Computed values

substrate-free ZrO₂ film 8 cation layers thick, cut parallel to the (100) plane of the tetragonal P42/nmc crystal, reference cell for hkl: 3.6 × 3.6 × 5.2 Å, adsorbate loading per face: 1 H₂O per 37 Å²; r2SCAN+rVV10 (remark: not checked against measurements; it may have no barrier to the lower form; only metastable); magnitude of the in-plane cation–anion polar displacement at the film center: 0.026 Å; out-of-plane polar displacement of cations relative to anions at the film centre (magnitude): 0.000 Å
a free-standing (001) film of 6 cation layers cut from tetragonal (P42/nmc) HfO2, indexed on a 3.6 × 3.6 × 5.2 Å cell, with 2 HCl taken up on each face per 25 Å² cell; r2SCAN+rVV10 (remark: not checked against measurements); magnitude of the in-plane cation–anion polar displacement at the film center: 0.028 Å; out-of-plane polar displacement of cations relative to anions at the film centre (magnitude): 0.000 Å
free-standing TiO₂ in the rutile structure (P42/mnm, (101) slab, thickness = 6 cation layers), 2×1 cell, with 1 × (O replaced by 2 F) on each face per 50 Å² cell; r2SCAN+rVV10 (remark: not checked against measurements); magnitude of the in-plane cation–anion polar displacement at the film center: 0.022 Å; out-of-plane polar displacement of cations relative to anions at the film centre (magnitude): 0.000 Å
a free-standing (100) film of 6 cation layers cut from monoclinic (P21/c) Hf0.5Zr0.5O2, Hf and Zr in alternate planes, with 2 × (O added as a peroxide) on each face per 27 Å² cell; r2SCAN+rVV10 (remark: not checked against measurements); magnitude of the in-plane cation–anion polar displacement at the film center: 0.025 Å; out-of-plane polar displacement of cations relative to anions at the film centre (magnitude): 0.000 Å